Compound; Case; Method; Remark; Result
gaseous SnMe3(CF3); name: trimethyl(trifluoromethyl)tin; ωB97M-V//ωB97X-D3(BJ); -; "C 2p contribution to the orbital from which the electron is removed in vertical ionisation 39 %; F 2p contribution to the orbital from which the electron is removed in vertical ionisation 26 %; Sn 5p contribution to the orbital from which the electron is removed in vertical ionisation 18 %; C 2s contribution to the orbital from which the electron is removed in vertical ionisation 10 %; H 1s contribution to the orbital from which the electron is removed in vertical ionisation 4 %; rms radius of the hole orbital for vertical ionization 2.0 Å"
a-HfO₂ with an OH site density of 6.7 sites/nm²; "reaction O-[C5H13O2Si]* + Hf(NMe2)4 → O-Hf(NMe2)3* + [C5H13O2Si]NMe2* (Hf(NMe2)4 = tetrakis(dimethylamido)hafnium) at a full inhibitor layer of trimethoxy(propyl)silane (bound by Si(nPr)(OMe)3 + H* → SiC5H13O2* + CH4O; 2.5 per nm²), less one molecule per cell,, 1.19 nm² cell, gas at 10 Pa"; transition-state theory on optB88-vdW//r2SCAN+rVV10; "not checked against measurements; from a constrained structure, not a true saddle; one patch of a glass that a learned potential made; the true top may be higher; with estimated vibrations"; log10 of the first-order rate constant for reaction of the adsorbed species, in s⁻¹, at 250 °C -8.5